Simulation summary

Q: What does GAM give for Ti4IrCo(101) surface [#123] (11.5 Å thick layer)?
A: The vacuum work function is 3.15 eV.